First-principles data

At the r2SCAN level, the (221) surface of Nb$_{4}$NiGe (P4/mcc) (no spin) shows a surface energy γ of 2.5 J/m2.
According to r2SCAN, a (116)-oriented surface of tetragonal ErNi2P2 (I4/mmm) (treated as non-magnetic) has a work function of 3.9 eV.
According to r2SCAN, for the best-conducting or the mean polarisation, AlB2-type YB$_{2}$ has a ħω_p of the lowest plasmon (most conductive polarisation or polarisation average) of 1.31 eV.
According to r2SCAN+rVV10, YMoB$_{4}$ (Pbam) has a bulk modulus B$_{0}$ of 224 GPa.
According to r2SCAN, the (011) surface of BaMg$_{10}$Ag$_{2}$ (Fmmm) has a surface energy γ of 0.8 J/m2.
At the r2SCAN level, Y$_{2}$Ni$_{2}$Ga (Immm) shows a magnetic moment of 0.0 Bohr magnetons per atom.
At the r2SCAN+rVV10 level, Ag2HgSnTe3S (Cm) shows an energy of the next band above the CBM at the same k-point, relative to the CBM of 1.80 eV, a minimum VB1–VB2 splitting over states near the VBM of 0.00 eV, a hole effective mass in the lightest direction of 0.22 m0, a highest hole effective mass in any crystal direction of 1.52 m0, an energy separation between the VBM and the opposite-spin valence band edge of 0.00 eV and an energy separation to the next band at the valence band maximum of 0.24 eV.
At the r2SCAN+rVV10 level, the (103) surface of SrZnAsF (P4/nmm) shows a surface energy γ of 0.9 J/m2.
At the PBEsol level, SrCuBi (P6$_{3}$/mmc) shows an average volume per atom of 27 Å³/atom.
According to r2SCAN+D4, GeCl (R-3m) has a lowest zone-center optical phonon frequency of 41 cm⁻¹, a highest Γ-point phonon frequency including LO–TO splitting of 436 cm⁻¹ and an out-of-plane ε$_{0}$ of 3.94.
According to r2SCAN, Cu$_{2}$CdSiS$_{4}$ (I$\bar{4}$2m) has a D$_{calc}$ of 4.31 g/cm3, an energy above the convex hull of competing phases of -16 meV/atom and a cohesive energy of 3.80 eV per atom. Measurements on Cu2CdSiS4 (wurtz-stannite, Pmn21) find a density of 4.258 g/cm³ (300 K, X-ray).
According to isotropic Eliashberg theory in PBEsol, with spin-orbit coupling, Ca$_{3}$Pt$_{7}$B$_{2}$ (R$\bar{3}$m) has an isotropic Eliashberg T$_{c}$ with SOC of 0.0 K.
According to r2SCAN, Ho2Re2C3 (C2/m) (remark: 4f moments left out) has a magnetic moment of 0.0 Bohr magnetons per atom.
According to r2SCAN with the coupling to phonons, ZrAs$_{2}$ (Pnma) has a r2SCAN Sommerfeld coefficient of 0.94 mJ/(mol K²).
According to r2SCAN, the (21$\bar{3}$1) surface of La$_{3}$ScO$_{6}$ (R$\bar{3}$) has a surface energy γ of 1.0 J/m2.
At the r2SCAN, with independent particles level, Ti2GeN (P63/mmc) shows a film extinction coefficient at 365 nm of 2.43 and a refractive index n of the film at 365 nm of 2.41.
At the a calculation of effective masses (r2SCAN on HSE06's structure, without spin-orbit coupling) level, Hf$_{2}$ZrN$_{4}$ (Pnma) shows an electron DOS mass of 2.59 m0, a DOS effective mass m$_{d}$* for holes of 0.73 m0, an average effective mass of holes of 0.73 m0, a closest approach in energy of the next band to the lowest conduction band in the vicinity of the CBM of 0.00 eV, an electron effective mass in the lightest direction of 0.54 m0 and an electron effective mass in the heaviest direction of 9.11 m0.
According to r2SCAN, SrIr$_{4}$Ge$_{2}$ (P4$_{2}$/mnm) has an average volume per atom of 17 Å³/atom.
At the r2SCAN level, YInO3 (P63cm) shows a D$_{calc}$ of 5.97 g/cm3, an energy above the convex hull of competing phases of 4 meV/atom and a cohesive energy of 5.87 eV per atom.
According to HSE06, MgB$_{2}$C$_{2}$ (Pnnm) has an average volume per atom of 9 Å³/atom.
According to r2SCAN, La$_{2}$Ni$_{4}$AlSi$_{3}$ (P$\bar{4}$m2) has a shear modulus of 54 GPa and a Young's modulus (Y) of 141 GPa.
According to r2SCANh, Lu$_{2}$MoO$_{6}$ (P321) (remark: without LO-TO splitting) has an ω$_{max}$(Γ) of 815 cm⁻¹.
At the Boltzmann equation in PBEsol level, Fe2TiSi (Fm-3m) (temperature: 300) shows an average lattice thermal conductivity at 300 K from the Boltzmann transport equation (PBEsol) of 62.85 W m-1 K-1, a phonon thermal conductivity κ$_{ph}$ in the direction where it is lowest, from the Boltzmann equation with the PBEsol functional at 300 K of 62.85 W m-1 K-1, a lattice thermal conductivity anisotropy κ$_{max}$/κ$_{min}$ at 300 K (PBEsol, BTE) of 1.00, a phonon ⟨Γ/ω⟩ at 300 K (PBEsol, BTE) of 0.19 % and a coherence fraction κ$_{C}$/κ$_{L}$ at 300 K (PBEsol, BTE) of 0.33 %.
At the r2SCAN+U level, GdCuW2O8 (P-1) shows a highest zone-centre vibrational wavenumber excluding the longitudinal-optical (LO) shift of 924 cm⁻¹, a relative contribution of the strongest band to the total infrared intensity of 12 %, a maximum IR mode intensity of 1294 km/mol per formula unit and a ΣI_IR/V (all modes) of 68.90 km/mol per Å³.
According to DD-RSH-CAM, Tm$_{3}$Sc$_{2}$Al$_{3}$O$_{12}$ (Ia$\bar{3}$d) (remark: 4f levels left out) has a calculated minimum direct energy gap less the fundamental gap with the dielectric-dependent range-separated hybrid DD-RSH-CAM of 0.00 eV.
According to strained cells' stresses (r2SCAN+rVV10), B4 MgSe has a longitudinal modulus M passed to AMSET of 73 GPa.
According to r2SCAN, Hf2AlC MAX phase (P63/mmc) has a spectral bandwidth of optical hyperbolicity of 0.00 eV, a chroma √(a*² + b*²) of 5, a CIELAB lightness of 71, an a* (+ red, − green) of 3, a CIELAB b* of 4 and a minimum plasma energy over polarizations of 2.36 eV.
According to r2SCAN, Tc4Al11 (P-1) has a magnetic moment of 0.0 Bohr magnetons per atom.
According to the Boltzmann equation for a metal (r2SCAN, scaled by Ziman's formula, with PBEsol's spin-orbit correction), PbLa$_{4}$Te$_{3}$ (I4/mmm) has a phonon-limited resistivity at 77 K from the Ziman formula (r2SCAN, including any spin-orbit correction) of 6.84 μΩ cm.
According to r2SCAN, CoPbGe (F$\bar{4}$3m) has a formation energy per atom of 0.3 eV per atom.
At the r2SCAN level, Y$_{4}$GeTe$_{3}$ (Pm$\bar{3}$m) shows a shear modulus of 40 GPa and a Young's modulus (Y) of 100 GPa.
At the r2SCAN+rVV10 level, the (30$\bar{2}$) surface of Hg$_{2}$Cd$_{2}$ZnTe$_{5}$ (C2) shows a surface energy γ of 0.3 J/m2.